| Formula | Space group | Method | Remark | Heat of formation [eV/atom] | measured |
|---|---|---|---|---|---|
| ordered PtGe0.5Si0.5 | Pmn21 | SevenNet-0 (machine-learned potential) | - | -0.61 | - |
| VPt3Se8 | P-3m1 | PET-OMat-S (machine-learned potential) | doubtful: it includes the strain energy of another functional's geometry | -0.39 | - |
| TaVN2 | P-6 | PET-OMat-S (machine-learned potential) | - | -1.11 | - |
| ordered Ru2Ge0.5Si0.5 | Pmn21 | r²SCAN | - | -0.24 | - |
| NaCl-type AgI | - | GGA-PBEsol | - | -0.30 | AgI (hexagonal, P63mc): formation enthalpy -62 kJ/mol (298 K) |
| Cs2HF | R-3m | GGA-PBE | doubtful: it includes the strain energy of another functional's geometry | -1.40 | - |
| RuCoAl2 | P4/mmm | GGA-PBEsol | - | -0.60 | - |
| Hf3ZrTi2N6 | C2/m | r²SCAN | - | -1.96 | - |